Calculated properties

the aqueous cleavage of the Si-O bond of Si(OH)F2-OH by HF2⁻ (3 further explicit waters, etchant at 1 mol/L, associative path) was studied in DLPNO-CCSD(T)/CBS//B3LYP-D4 plus ωB97M-V/SMD solvation (remark: this method missed its lab check), where its TS3 free energy vs. free reactants (Si-O bond rupture, 25 °C) equals 20.4 kJ/mol and its relative Gibbs energy of the post-reaction complex (25 °C, separated reactants as zero) equals -25.7 kJ/mol.